{"formula": "KNa2BiTe3(110)", "sg": "#198", "xc": "r2SCAN+rVV10", "surface energy [J m⁻²]": 0.3}
{"formula": "TlGa3F12", "sg": "#166", "xc": "HSE06", "computed minimum direct band gap [eV]": 5.80}
{"formula": "MoO3", "sg": "P212121", "case": "(001) surface", "xc": "the study of adsorption in HSE06 (starting from r2SCAN's structures)", "HSE06 adsorption energy of H [eV]": -1.04}
{"formula": "LiCu2SbS4", "sg": "I-4", "case": "(100) surface", "xc": "r2SCAN+rVV10", "surface energy [J m⁻²]": 0.6}
{"formula": "Ag7Au11In2", "sg": "R-3m", "xc": "r2SCAN", "magnetic moment [Bohr magnetons per atom]": 0.0}
{"formula": "CsLi5Nb6O12(0001)", "sg": "#147", "xc": "r2SCAN", "remark": "may be polar", "surface energy [J m⁻²]": 0.3}
{"formula": "columbite titanium dioxide", "experiment": "density 4350 kg/m³ (α-PbO2 type, theoretical density from unit cell); TiO2 (anatase, I41/amd): smallest direct gap 3.5 eV", "xc": "HSE06", "computed minimum direct band gap [eV]": 4.30, "D_calc [g/cc]": 4.37, "signed distance to the hull of all other phases (positive above) [meV/atom]": 29}
{"formula": "beta-PbO", "sg": "Pbcm", "experiment": "band gap 2.8 eV (massicot (β), approximate value)", "xc": "HSE06", "computed band gap Eg [eV]": 3.0}